Crystal  Space group  Method  ΔH_mix relative to Ga3AlAs4 (Pm) and In3AlAs4 (Pm) [meV atom⁻¹]
Al2GaIn5As8  Pm  PBEsol  2.481